DFT results

Crystal	System	Method	Remark	Binding energy (positive if bound) relative to interstitial F 4.7 Å into the amorphous SiO2 (Fermi level at mid-gap of amorphous Al2O3) [eV]	Binding energy (positive if bound) relative to interstitial F 4.7 Å into the amorphous SiO2 (Fermi level at the CBM of amorphous Al2O3) [eV]
oxygen-vacancy–fluorine complex near the interface of an amorphous Al2O3 film on amorphous SiO2	within non-crystalline SiO2, 0.5 Å from interface no. 1	DFT (r2SCAN)	one site in one model; includes a wider rearrangement of the stack; not checked against measurements	3.04	0.61